First-principles data

CaCo₃Si₂ (P6/mmm) was studied in r2SCAN meta-GGA, where its unscreened plasma frequency equals 4.01 eV, its Fermi-surface rms average of vF equals 4.34 ×10⁵ m/s, its interconnect figure of merit ρλ equals 14.4 ×10⁻¹⁶ Ω m², its plasma frequency along the direction where it is lowest equals 2.52 eV, its maximum plasma energy ħω_p equals 5.96 eV and its best-axis ρλ equals 7.35 ×10⁻¹⁶ Ω m².
Within r2SCAN meta-GGA, Hf₃IrPd₂Al₃ (P6̄2m) is found to have an unscreened plasma frequency of 3.72 eV, a Fermi-surface rms average of vF of 4.27 ×10⁵ m/s, an interconnect figure of merit ρλ of 15.9 ×10⁻¹⁶ Ω m², a plasma frequency along the direction where it is lowest of 2.25 eV, a maximum plasma energy ħω_p of 5.60 eV and a best-axis ρλ of 7.13 ×10⁻¹⁶ Ω m².
Ca₂Ni₄AsP₃ (P4̄m2) was studied in r2SCAN meta-GGA, where its unscreened plasma frequency equals 3.91 eV, its Fermi-surface rms average of vF equals 3.90 ×10⁵ m/s, its interconnect figure of merit ρλ equals 14.3 ×10⁻¹⁶ Ω m², its plasma frequency along the direction where it is lowest equals 3.44 eV, its maximum plasma energy ħω_p equals 4.13 eV and its best-axis ρλ equals 12.5 ×10⁻¹⁶ Ω m².
Mg2Rh3Si (Cmmm) was studied in r2SCAN meta-GGA, where its unscreened plasma frequency equals 4.68 eV, its Fermi-surface rms average of vF equals 7.50 ×10⁵ m/s, its interconnect figure of merit ρλ equals 17.8 ×10⁻¹⁶ Ω m², its plasma frequency along the direction where it is lowest equals 4.32 eV, its maximum plasma energy ħω_p equals 4.99 eV and its best-axis ρλ equals 16.0 ×10⁻¹⁶ Ω m².
Ba6RhPt2Ag (R3) was studied in r2SCAN meta-GGA, where its unscreened plasma frequency equals 2.20 eV, its Fermi-surface rms average of vF equals 3.51 ×10⁵ m/s, its interconnect figure of merit ρλ equals 37.6 ×10⁻¹⁶ Ω m², its plasma frequency along the direction where it is lowest equals 2.00 eV, its maximum plasma energy ħω_p equals 2.56 eV and its best-axis ρλ equals 29.4 ×10⁻¹⁶ Ω m².
Within r2SCAN+rVV10, SrCuBiAs (P4/nmm) is found to have an unscreened plasma frequency of 5.59 eV, a Fermi-surface rms average of vF of 8.43 ×10⁵ m/s, an interconnect figure of merit ρλ of 15.1 ×10⁻¹⁶ Ω m², a plasma frequency along the direction where it is lowest of 1.53 eV, a maximum plasma energy ħω_p of 6.76 eV and a best-axis ρλ of 10.5 ×10⁻¹⁶ Ω m².
Within r2SCAN meta-GGA, YNi₂Al (R3̄m) is found to have an unscreened plasma frequency of 5.53 eV, a Fermi-surface rms average of vF of 5.68 ×10⁵ m/s, an interconnect figure of merit ρλ of 9.66 ×10⁻¹⁶ Ω m², a plasma frequency along the direction where it is lowest of 3.99 eV, a maximum plasma energy ħω_p of 6.16 eV and a best-axis ρλ of 8.01 ×10⁻¹⁶ Ω m².
KPtTeO₆ (P312) was studied in r2SCAN meta-GGA, where its unscreened plasma frequency equals 0.29 eV, its Fermi-surface rms average of vF equals 0.79 ×10⁵ m/s, its interconnect figure of merit ρλ equals 500 ×10⁻¹⁶ Ω m², its plasma frequency along the direction where it is lowest equals 0.11 eV, its maximum plasma energy ħω_p equals 0.35 eV and its best-axis ρλ equals 357 ×10⁻¹⁶ Ω m².
Sc3Co7Ga2 (R-3m) was studied in r2SCAN meta-GGA, where its unscreened plasma frequency equals 1.90 eV, its Fermi-surface rms average of vF equals 1.67 ×10⁵ m/s, its interconnect figure of merit ρλ equals 25.7 ×10⁻¹⁶ Ω m², its plasma frequency along the direction where it is lowest equals 1.77 eV, its maximum plasma energy ħω_p equals 2.13 eV and its best-axis ρλ equals 25.5 ×10⁻¹⁶ Ω m².
Within r2SCAN meta-GGA, NbAuGaAl (Pmmm) is found to have an unscreened plasma frequency of 4.67 eV, a Fermi-surface rms average of vF of 7.82 ×10⁵ m/s, an interconnect figure of merit ρλ of 20.1 ×10⁻¹⁶ Ω m², a plasma frequency along the direction where it is lowest of 4.49 eV, a maximum plasma energy ħω_p of 4.77 eV and a best-axis ρλ of 19.2 ×10⁻¹⁶ Ω m².
Within r2SCAN meta-GGA, TaMn₂Al₅ (I4/mmm) is found to have an unscreened plasma frequency of 3.59 eV, a Fermi-surface rms average of vF of 3.73 ×10⁵ m/s, an interconnect figure of merit ρλ of 15.5 ×10⁻¹⁶ Ω m², a plasma frequency along the direction where it is lowest of 3.32 eV, a maximum plasma energy ħω_p of 3.71 eV and a best-axis ρλ of 14.3 ×10⁻¹⁶ Ω m².
Within r2SCAN meta-GGA, LaY₂Cu₂Ga₂ (R3̄m) is found to have an unscreened plasma frequency of 2.20 eV, a Fermi-surface rms average of vF of 3.28 ×10⁵ m/s, an interconnect figure of merit ρλ of 35.1 ×10⁻¹⁶ Ω m², a plasma frequency along the direction where it is lowest of 2.10 eV, a maximum plasma energy ħω_p of 2.25 eV and a best-axis ρλ of 32.9 ×10⁻¹⁶ Ω m².
Within r2SCAN meta-GGA, Tc₆PdPt (P6̄m2) is found to have an unscreened plasma frequency of 5.36 eV, a Fermi-surface rms average of vF of 6.66 ×10⁵ m/s, an interconnect figure of merit ρλ of 12.1 ×10⁻¹⁶ Ω m², a plasma frequency along the direction where it is lowest of 5.01 eV, a maximum plasma energy ħω_p of 5.99 eV and a best-axis ρλ of 9.30 ×10⁻¹⁶ Ω m².
Ba₅Sb (C2/m) was studied in r2SCAN meta-GGA, where its unscreened plasma frequency equals 1.76 eV, its Fermi-surface rms average of vF equals 2.80 ×10⁵ m/s, its interconnect figure of merit ρλ equals 49.0 ×10⁻¹⁶ Ω m², its plasma frequency along the direction where it is lowest equals 1.61 eV, its maximum plasma energy ħω_p equals 1.99 eV and its best-axis ρλ equals 40.0 ×10⁻¹⁶ Ω m².
Within r2SCAN meta-GGA, SrCoGe₂ (Cmcm) is found to have an unscreened plasma frequency of 3.09 eV, a Fermi-surface rms average of vF of 3.84 ×10⁵ m/s, an interconnect figure of merit ρλ of 20.5 ×10⁻¹⁶ Ω m², a plasma frequency along the direction where it is lowest of 2.08 eV, a maximum plasma energy ħω_p of 4.47 eV and a best-axis ρλ of 10.1 ×10⁻¹⁶ Ω m².
Within r2SCAN meta-GGA, CoNi₂ (C2/m) is found to have an unscreened plasma frequency of 5.93 eV, a Fermi-surface rms average of vF of 3.40 ×10⁵ m/s, an interconnect figure of merit ρλ of 7.53 ×10⁻¹⁶ Ω m², a plasma frequency along the direction where it is lowest of 5.34 eV, a maximum plasma energy ħω_p of 6.75 eV and a best-axis ρλ of 5.20 ×10⁻¹⁶ Ω m².
Within r2SCAN meta-GGA, Ti2Pt9Ge (P4/mmm) is found to have an unscreened plasma frequency of 2.03 eV, a Fermi-surface rms average of vF of 2.89 ×10⁵ m/s, an interconnect figure of merit ρλ of 36.2 ×10⁻¹⁶ Ω m², a plasma frequency along the direction where it is lowest of 1.78 eV, a maximum plasma energy ħω_p of 2.15 eV and a best-axis ρλ of 32.4 ×10⁻¹⁶ Ω m².
Ru₅Rh₄ (I4/mmm) was studied in r2SCAN meta-GGA, where its unscreened plasma frequency equals 6.22 eV, its Fermi-surface rms average of vF equals 4.64 ×10⁵ m/s, its interconnect figure of merit ρλ equals 6.63 ×10⁻¹⁶ Ω m², its plasma frequency along the direction where it is lowest equals 5.90 eV, its maximum plasma energy ħω_p equals 6.81 eV and its best-axis ρλ equals 5.59 ×10⁻¹⁶ Ω m².
Mg5Sn6 (C2/m) was studied in r2SCAN meta-GGA, where its unscreened plasma frequency equals 6.51 eV, its Fermi-surface rms average of vF equals 10.6 ×10⁵ m/s, its interconnect figure of merit ρλ equals 13.9 ×10⁻¹⁶ Ω m², its plasma frequency along the direction where it is lowest equals 2.43 eV, its maximum plasma energy ħω_p equals 7.90 eV and its best-axis ρλ equals 9.98 ×10⁻¹⁶ Ω m².
LaSc₂Zr (P4/mmm) was studied in r2SCAN meta-GGA, where its unscreened plasma frequency equals 3.32 eV, its Fermi-surface rms average of vF equals 2.84 ×10⁵ m/s, its interconnect figure of merit ρλ equals 14.6 ×10⁻¹⁶ Ω m², its plasma frequency along the direction where it is lowest equals 1.75 eV, its maximum plasma energy ħω_p equals 3.87 eV and its best-axis ρλ equals 10.9 ×10⁻¹⁶ Ω m².
Within r2SCAN meta-GGA, Zr₄Sb₃ (I4̄3d) is found to have an unscreened plasma frequency of 2.54 eV, a Fermi-surface rms average of vF of 2.85 ×10⁵ m/s and an interconnect figure of merit ρλ of 22.9 ×10⁻¹⁶ Ω m².
ScZr3Al2 (Pnma) was studied in r2SCAN meta-GGA, where its unscreened plasma frequency equals 2.06 eV, its Fermi-surface rms average of vF equals 2.23 ×10⁵ m/s, its interconnect figure of merit ρλ equals 29.8 ×10⁻¹⁶ Ω m², its plasma frequency along the direction where it is lowest equals 1.33 eV, its maximum plasma energy ħω_p equals 2.87 eV and its best-axis ρλ equals 18.6 ×10⁻¹⁶ Ω m².
Within r2SCAN meta-GGA, Pt₄GaSn (P4/mmm) is found to have an unscreened plasma frequency of 7.51 eV, a Fermi-surface rms average of vF of 10.8 ×10⁵ m/s, an interconnect figure of merit ρλ of 9.74 ×10⁻¹⁶ Ω m², a plasma frequency along the direction where it is lowest of 7.42 eV, a maximum plasma energy ħω_p of 7.69 eV and a best-axis ρλ of 9.52 ×10⁻¹⁶ Ω m².
Within r2SCAN meta-GGA, SrCaZn₂In₂ (P3̄m1) is found to have an unscreened plasma frequency of 3.86 eV, a Fermi-surface rms average of vF of 7.06 ×10⁵ m/s, an interconnect figure of merit ρλ of 24.8 ×10⁻¹⁶ Ω m², a plasma frequency along the direction where it is lowest of 3.75 eV, a maximum plasma energy ħω_p of 3.91 eV and a best-axis ρλ of 24.5 ×10⁻¹⁶ Ω m².